DFT results

formula & system & theory & CQ(⁶⁹Ga) [MHz] & atomic spin population (Voronoi partitioning) [electrons] \\
\hline
wurtzite gallium(III) nitride & fluorine–zinc defect pair (Fᵢ–Zn_Ga), charge -1, spin 1/2, about Cs symmetry, nucleus: Ga with 4 N at 1.94 to 1.95 Å, 4.14 Å from the atom with the most spin, mean of 2 alike & PBEsol on HSE06 geometries & 1.78 & 0.003 \\